formula, space group, functional, average in-plane hole effective mass (r2SCAN) [m_e]
ZnHgI4, P21/m, "derived from a calculation of effective masses (r2SCAN on HSE06+D3's structure, without spin-orbit coupling)", 0.89